Simulation summary

Formula  System  Functional  Remark  Shift in bulk-based ionization potential from the bare-slab value (averaged over both surfaces) [eV]
freestanding ZrO2 membrane with (010) faces and 2 cation layers, derived from the polar oIII polymorph (Pca2_1)  c as the polar axis, 2 O removed from each side per 27 Å² cell, 2 F added for every O removed  r2SCAN+rVV10  not checked against measurements; the bare film is only metastable; it may have no barrier to the lower form; only metastable  2.73
freestanding Hf0.5Zr0.5O2 membrane with (011) faces and 8 cation layers, derived from the polar oIII polymorph (Pca2_1)  [001] polar axis, Hf and Zr on alternating atomic planes, coverage per 37 Å² of 1 OH⁻ (positive face) and 1 H⁺ (negative face)  r2SCAN+rVV10  not checked against measurements; the bare film is only metastable; sensitive to the arrangement of H  0.52